Simulation summary

| crystal | system | theory | mass-weighted displacement ΔQ between the charge states (+2/+1) [amu^½ Å] | largest displacement of an atom between the charge states (+2/+1) [Å] |
|---|---|---|---|---|
| sapphire (Al₂O₃) | silver replacing aluminum, total spin moment of 0 μB in the +2 charge state and 1 μB in the +1 charge state | r2SCAN | 1.11 | 0.11 |